formula & case & theory & remark & CBO change (WSe2 minus polar layer) [eV] & change in the atom-averaged electrostatic potential difference V(WSe2) − V(polar layer) [V] \\
\hline
single-layer WSe2 stacked on polar single-layer CuBiP2Se6 & cells: 2×2 on 1×1, strained to fit: polar layer, polar-layer dipole: from away (initial) to toward WSe2 (final) & HSE06 on r²SCAN+rVV10 geometries & not checked against measurements & -0.353 & 0.301 \\